* IrP₃H₃ in No. 12, start: r²SCAN: GW (G0W0 from r2SCAN) theoretical energy gap 2.3 eV